Simulation summary

1. AlGa3O6 in Cm: PBE mean nearest-neighbour (NN) distance of aluminum for a coordination number of 4 1.916 Å, mean nearest-neighbour (NN) distance of gallium for a coordination number of 4 1.905 Å
2. AlIn5As4Sb2 in C222: PBEsol mean nearest-neighbour (NN) distance of aluminum for a coordination number of 4 2.500 Å
3. In2AlGaO6 in Cm: PBEsol mean nearest-neighbour (NN) distance of aluminum for a coordination number of 4 1.804 Å, mean nearest-neighbour (NN) distance of gallium for a coordination number of 4 1.850 Å
4. AlIn3P2As2 in P1: r2SCAN mean nearest-neighbour (NN) distance of aluminum for a coordination number of 4 2.437 Å
5. AlInB10As12 in Cm: PBEsol mean nearest-neighbour (NN) distance of aluminum for a coordination number of 4 2.340 Å, mean nearest-neighbour (NN) distance of indium for a coordination number of 4 2.440 Å
6. ScAlO3 in Cm: PBE mean nearest-neighbour (NN) distance of aluminum for a coordination number of 4 1.884 Å
7. AlIn3Ga2As6 in P1: r2SCAN mean nearest-neighbour (NN) distance of aluminum for a coordination number of 4 2.474 Å
8. In5Al3P3Sb5 in Pm: r2SCAN mean nearest-neighbour (NN) distance of aluminum for a coordination number of 4 2.592 Å
9. Al6P2As3Sb in Cm: r2SCAN mean nearest-neighbour (NN) distance of aluminum for a coordination number of 4 2.467 Å
10. In3Al3S2Se4 in Cm: PBE+D3(BJ) mean nearest-neighbour (NN) distance of aluminum for a coordination number of 4 2.495 Å
11. Al2In2PAs2Sb in Pmm2: PBE mean nearest-neighbour (NN) distance of aluminum for a coordination number of 4 2.536 Å
12. Al3Ga2P3As2 in Cm: PBE mean nearest-neighbour (NN) distance of aluminum for a coordination number of 4 2.426 Å